First-principles data

Within optB88-vdW, NbReS2Se2 (R3m) is found to have a V/N of 20.0 Å³/atom. Within optB88-vdW, AgPO3 (R3m) is found to have a calculated band gap Eg of 1.16 eV. Within MACE-MPA-0 (machine-learned potential), N2NbV (P-3m1) is found to have a lowest zone-centre optic mode frequency (negative when imaginary) of 118.2 cm⁻¹. CdHgZnSe3 (P3m1) was studied in r2SCAN, where its conduction-band effective mass equals 0.05 m_e. B11 CuTi (uniaxial [100] strain of +1.6%) was studied in PBE, where its cell length c equals 5.891 Å, its ρ equals 6.359 g/cm³, its ⟨dNN⟩ equals 2.614 Å, its smallest first-neighbour distance of titanium equals 2.649 Å, its longest Ti bond length in the first coordination shell equals 3.177 Å and its average strain perpendicular to the loading direction equals -0.564 %. In experiments on unstrained CuTi (amorphous), the density is 6.25 g/cm³. In experiments on unstrained CuTi (γ, B11, P4/nmm), a = 3.107, c = 5.919 Å. Within PET-MAD-S 1.6 (machine-learned potential), Cd6Se5Te (Cm) is found to have a V/N of 29.9 Å³/atom. Within GW (G₀W₀@PBE), Na2PtH6 (Fm-3m) is found to have a calculated band gap Eg of 5.68 eV. GaAlAsBi (Pmm2) (+1% uniaxial strain along [001]) was studied in r2SCAN, where its V/N equals 27.3 Å³/atom.